At the r²SCAN level, cubic LiZnN in F-43m (remark: signs depend on the cell's orientation) shows a bare electronic contribution to r41 of 2.37 pm/V.
At the r²SCAN level, Zr2Ru3Sb2 in R3m (at 600 K) shows a lattice thermal conductivity of 5.6 W/m-K, a κ_lat without phonon-isotope scattering of 5.8 W/m-K, a lattice thermal conductivity of a polycrystal with 100 nm grains of 4.4 W/m-K, a thermal diffusivity due to phonons of 2.5 mm²/s, a heat capacity at constant volume (C_v) of 2.22 MJ/(m³ K) and a heat-capacity-weighted mean anharmonic linewidth relative to frequency (%) of 0.86.